r²SCAN+U gives βII-Li2ZnSiO4 a hydrostatic piezoelectric coefficient dh of 0.1 pC/N, a minimum principal strain per unit electric field along the polar axis of -4.0 pC/N, a maximum shear piezoelectric coefficient of 9.52 pC/N and a maximum thickness-shear mode (TSM) coupling k² of 8.3 %.

DFT (r2SCAN) gives NaCd3O4 [Cmmm] a maximum on-site magnetic moment of 0.31 μ_B, a volume magnetization μ0M of 0.11 T, a Fermi-level spin polarization magnitude of 94 % and an energetic preference for ferromagnetism over the lowest-lying alternative ordering of 6 meV per magnetic atom.

r²SCAN+rVV10 predicts that the (111) facet of CuInTe2 [I-42d, no. 122] (remark: may be polar) has an E_surf of 0.56 J/m2.

r²SCAN with the gap of HSE06, with independent particles predicts that BaSi6ON8 [Imm2, no. 44] has an optical constant k of the film at 193 nm of 0.31 and a 193 nm refractive index (RI) of the film of 2.55.

DFT-PBEsol predicts that the (10-13) facet of HgBi2 [P-3m1, no. 164] has an E_surf of 0.39 J/m2.

DFT (r2SCAN) gives SrAg4Si2 [Cmmm, no. 65] a ΔHf of -0.19 eV atom⁻¹.

r²SCAN+rVV10 predicts that YPt2Si2 [I4/mmm, no. 139] has a ΔHf of -1.09 eV atom⁻¹.

Experiment gives AlPO4 (phase not stated) an optical gap of 8.1 eV. hybrid DFT (HSE06) gives berlinite (AlPO4) [P3121] a calculated Eg of 7.73 eV.